DFT-r2SCAN run on LiCaP (space group No. 129), gap: own, wavelength: 589, thickness: 500 finished: birefringence at 589 nm = 0.104